Cu in Fm-3m, No. 225, atomic Br_ads on the (111) face, unreconstructed (557) slab with close-packed, square-faceted steps and 12.4 Å terraces, 1 Br per 7.6 Å of step length, occupying a 3-fold hcp hollow just below the step with 2 terrace and 1 step-foot Cu neighbors by GGA-PBEsol (remark: not checked against measurements; on a coarse k-mesh; may be a saddle) → energy above the most favorable binding site at the step 0.37 eV